When a V6ZnAl5(123) slab (Immm, #71) (top layer V6ZnAl5, then V6ZnAl5) is calculated with DFT-r2SCAN, the isotropic surface stress f (tensile positive) is 1.4 N/m.
When the (0001) surface of Li8PtO6 (R-3) (ending in 3 Li over 3 O) is calculated with DFT-r2SCAN, the isotropic surface stress f (tensile positive) is 1.6 N/m.